Formula; Case; Theory; Remark; ¹⁷O Fermi contact term [MHz]; ¹⁷O hyperfine coupling A_xx (smallest-magnitude principal value) [MHz]; Intermediate-magnitude principal component of the oxygen-17 hyperfine interaction [MHz]; Principal ¹⁷O HFCC (largest in magnitude) [MHz]
a-InGaZnO4; "O atom (neighbours Ga at 1.86 Å (which has 4 O), Ga at 1.96 Å (5 O), Zn at 2.09 Å (4 O), In at 2.61 Å (5 O); 3.42 Å from the defect) at an O vacancy holding two H (charge +1; as H2; the missing O was bonded to 2 In and 1 Ga; nearest metals In at 2.1 Å, Ga at 2.3 Å, In at 3.0 Å, Ga at 3.7 Å and Ga at 3.8 Å)"; LAK on r²SCAN geometries; "not checked against measurements; a learned potential made the glass; it may ionize in a larger cell; this form is never the stable one in HSE06"; -73.4; -67.2; -67.4; -85.7
amorphous In-Ga-Zn-O (In:Ga:Zn = 1:3:2); "O atom (neighbours Ga at 1.87 Å (which has 4 O), Zn at 1.97 Å (4 O), In at 2.08 Å (4 O), Zn at 2.37 Å (5 O); 5.29 Å from the defect) at an O vacancy holding one H (charge 0; as H on metal; the missing O was bonded to 2 Ga and 1 Zn; nearest metals Ga at 1.9 Å, Zn at 1.9 Å, Ga at 2.5 Å, Ga at 3.2 Å and In at 3.4 Å)"; HSE06 on r²SCAN geometries; "not checked against measurements; a learned potential made the glass; this form is never the stable one in HSE06"; -70.8; -56.3; -56.7; -99.3
amorphous In-Zn oxide (In:Zn = 1:5); "O atom (neighbours Zn at 2.04 Å (which has 5 O), Zn at 2.05 Å (4 O), In at 2.22 Å (6 O), In at 2.31 Å (5 O), In at 2.61 Å (6 O); H at 2.25 Å; 2.25 Å from the defect) at interstitial H (charge 0; as H on metal; nearest metals Zn at 1.7 Å, Zn at 2.2 Å, Zn at 2.6 Å, In at 2.6 Å and Zn at 2.6 Å)"; r2SCAN; "a learned potential made the glass; this form is never the stable one in HSE06"; -32.5; -16.9; -17.0; -63.6
amorphous In-Ga-Zn-O (In:Ga:Zn = 1:1:2); "O atom (neighbours Ga at 1.81 Å (which has 3 O), Zn at 1.95 Å (4 O), In at 2.03 Å (5 O); 2.79 Å from the defect) at an O vacancy (charge +1; the missing O was bonded to 2 Ga and 1 Zn; nearest metals Ga at 1.9 Å, Zn at 2.6 Å, Ga at 2.9 Å, Zn at 3.1 Å and Zn at 3.2 Å)"; r2SCAN; "not checked against measurements; a learned potential made the glass; this form is never the stable one in HSE06"; -49.8; -38.7; -39.2; -71.5
amorphous ternary oxide containing indium and zinc in a mole ratio of 1 to 1; "O atom (neighbours Zn at 1.99 Å (which has 4 O), Zn at 2.02 Å (4 O), Zn at 2.07 Å (4 O), In at 2.11 Å (5 O); 2.87 Å from the defect) at an O vacancy (charge +1; the missing O was bonded to 4 In; nearest metals In at 1.9 Å, In at 2.2 Å, In at 2.7 Å, In at 2.7 Å and Zn at 3.1 Å)"; LAK on r²SCAN geometries; "not checked against measurements; a learned potential made the glass; it may ionize in a larger cell; this form is never the stable one in HSE06"; -65.6; -54.7; -54.7; -87.4
a-Ga2O3; "O atom (neighbours Ga at 1.85 Å (which has 4 O), Ga at 1.88 Å (4 O), Ga at 2.08 Å (5 O); 2.62 Å from the defect) at an O vacancy holding one H (charge 0; as H on metal; the missing O was bonded to 3 Ga; nearest metals Ga at 1.7 Å, Ga at 1.8 Å, Ga at 2.1 Å, Ga at 3.4 Å and Ga at 3.4 Å)"; HSE06 on r²SCAN geometries; "not checked against measurements; a learned potential made the glass; this form is never the stable one in HSE06"; -24.8; -19.0; -19.1; -36.3